formula & space group & case & functional & remark & result \\
\hline
Zn3HfRh8 & P3m1 & - & BEEF-vdW & - & density of states within about 0.4 eV of the Fermi level 0.804 states/eV per atom \\
Co$_{7}$Fe$_{2}$Ni$_{3}$ & No. 8 & - & BEEF-vdW & - & density of states within about 0.4 eV of the Fermi level 1.004 states/eV per atom; spin polarisation near the Fermi level -62.61 %; largest spin moment on one atom 2.557 μB \\
4Hc-Se$_{2}$Ta & No. 186 & +6.75% shear strain between [11-20] and [0001] & BEEF-vdW & - & density of states within about 0.4 eV of the Fermi level 0.661 states/eV per atom; energy relative to the unstrained cell 0.896 meV/atom; shear stress -0.021 GPa \\
MoNbTaW & No. 215 & - & rev-vdW-DF2 & - & density of states within about 0.4 eV of the Fermi level 0.721 states/eV per atom \\
Al$_{2}$In$_{4}$N$_{3}$P$_{3}$ & No. 156 & - & DFT-r2SCAN & - & density of states within about 0.4 eV of the Fermi level 0.068 states/eV per atom \\
Co$_{6}$ScZr$_{5}$ & No. 71 & no spin & mBEEF & - & density of states within about 0.4 eV of the Fermi level 1.066 states/eV per atom \\
SrAg3 & Pnma & - & SOGGA & - & density of states within about 0.4 eV of the Fermi level 0.396 states/eV per atom; energy relative to the R-3m structure -37.50 meV/atom \\
HfSe$_{2}$Te$_{2}$Zr & No. 164 & -0.5% biaxial strain in the (0001) plane & r²SCAN+D3(BJ) & - & density of states within about 0.4 eV of the Fermi level 0.178 states/eV per atom; energy relative to the unstrained cell 0.544 meV/atom; mean in-plane stress, positive in tension -0.519 GPa \\
C$_{2}$P$_{2}$Ti$_{3}$V & No. 187 & P-6m2 order with 15% unlike pairs & DFT-HSE06 & - & density of states within about 0.4 eV of the Fermi level 0.321 states/eV per atom \\
GePtSiTa$_{2}$ & No. 87 & - & optB88-vdW & - & density of states within about 0.4 eV of the Fermi level 0.516 states/eV per atom \\
C$_{3}$MnN$_{3}$Rb & No. 225 & on the lattice of CsMnC3N3 & MN15-L & - & density of states within about 0.4 eV of the Fermi level 0.213 states/eV per atom; spin polarisation near the Fermi level -100 %; largest spin moment on one atom 1.774 μB \\
Ba6Re2N6O & R-3 & +0.8% biaxial strain in the (0001) plane & DFT-r2SCAN & - & density of states within about 0.4 eV of the Fermi level 0.486 states/eV per atom; spin polarisation near the Fermi level -11.62 %; largest spin moment on one atom 0.033 μB \\
MnPtS$_{2}$ & No. 166 & spins ferromagnetic & DFT-r2SCAN & - & density of states within about 0.4 eV of the Fermi level 0.439 states/eV per atom; spin polarisation near the Fermi level -1.40 %; largest spin moment on one atom 2.164 μB \\
IrNb$_{3}$Ni$_{3}$Si$_{5}$ & No. 160 & - & DFT-PBEsol & - & density of states within about 0.4 eV of the Fermi level 0.456 states/eV per atom \\
GeNiZr & No. 62 & - & DFT-r2SCAN & - & density of states within about 0.4 eV of the Fermi level 0.429 states/eV per atom \\
AsGa$_{5}$InN$_{5}$ & No. 156 & - & DFT (LDA) & - & density of states within about 0.4 eV of the Fermi level 0.113 states/eV per atom \\
MgAgAs-type ErPtSb & - & - & DFT-PBEsol & - & density of states within about 0.4 eV of the Fermi level 1.818 states/eV per atom; spin polarisation near the Fermi level -83.41 %; largest spin moment on one atom 2.639 μB \\
Ag$_{2}$Ga$_{2}$La$_{3}$NiSn & No. 38 & - & DFT-PBEsol & - & density of states within about 0.4 eV of the Fermi level 0.668 states/eV per atom \\
AsCu$_{3}$S$_{4}$ & No. 7 & - & OFR2 & - & density of states within about 0.4 eV of the Fermi level 0.617 states/eV per atom \\
In$_{2}$Ir & No. 70 & - & DFT-PBEsol & - & density of states within about 0.4 eV of the Fermi level 0.534 states/eV per atom \\
W3MoSe4Te4 & Pm & -1.5% biaxial strain in the (001) plane & r²SCAN+D3(BJ) & - & density of states within about 0.4 eV of the Fermi level 0.243 states/eV per atom; energy relative to the unstrained cell 6.843 meV/atom; mean in-plane stress, positive in tension -3.058 GPa \\
Co$_{2}$FeMnPt$_{8}$ & No. 162 & - & HISS & - & density of states within about 0.4 eV of the Fermi level 0.379 states/eV per atom; spin polarisation near the Fermi level -32.09 %; largest spin moment on one atom 4.263 μB \\
Mo2Re2S7Se & P3m1 & at 1.5 GPa & HSE06+D3(BJ) & - & density of states within about 0.4 eV of the Fermi level 0.371 states/eV per atom \\
Si$_{7}$Sn$_{9}$ & No. 156 & +1.5% biaxial strain in the (0001) plane, other dimensions held & DFT-r2SCAN & - & density of states within about 0.4 eV of the Fermi level 0.132 states/eV per atom; energy relative to the unstrained cell 4.992 meV/atom; mean in-plane stress, positive in tension 1.841 GPa \\
As$_{3}$Nb$_{2}$PSi$_{4}$V$_{2}$ & No. 107 & - & DFT-r2SCAN & - & density of states within about 0.4 eV of the Fermi level 0.240 states/eV per atom; shear modulus (Hill average) 105.3 GPa; Young's modulus (Hill average) 259.6 GPa; elastic constant C11 352.5 GPa; elastic constant C12 49.96 GPa; elastic constant C13 75.88 GPa \\
In5GaAs2Sb4 & Pm & +1% uniaxial strain along [010], other dimensions held & DFT-PBEsol & doubtful & density of states within about 0.4 eV of the Fermi level 0.475 states/eV per atom \\
O$_{4}$TiV & No. 109 & +2% uniaxial strain along [100], other dimensions held & DFT-r2SCAN & - & density of states within about 0.4 eV of the Fermi level 0.270 states/eV per atom; spin polarisation near the Fermi level 99.76 %; largest spin moment on one atom 1.188 μB; uniaxial stress, positive in tension 7.215 GPa \\
C$_{6}$Mo$_{3}$Ti$_{2}$W & No. 164 & - & optB86b-vdW & - & density of states within about 0.4 eV of the Fermi level 0.469 states/eV per atom \\
B$_{2}$CPu & No. 166 & +3% biaxial strain in the (10-10) plane & DFT-PBEsol & - & density of states within about 0.4 eV of the Fermi level 1.374 states/eV per atom; spin polarisation near the Fermi level 81.17 %; largest spin moment on one atom 4.372 μB; energy relative to the unstrained cell 22.02 meV/atom; mean in-plane stress, positive in tension 10.15 GPa \\
C$_{2}$GaW$_{3}$ & No. 194 & at 8 GPa & DFT-r2SCAN & - & density of states within about 0.4 eV of the Fermi level 0.575 states/eV per atom \\
Ag$_{2}$Ba & No. 65 & - & BEEF-vdW & - & density of states within about 0.4 eV of the Fermi level 0.444 states/eV per atom \\
InSb$_{7}$Sc$_{4}$Y$_{2}$ & No. 166 & at 4.5 GPa & DFT-PBEsol & - & density of states within about 0.4 eV of the Fermi level 0.320 states/eV per atom \\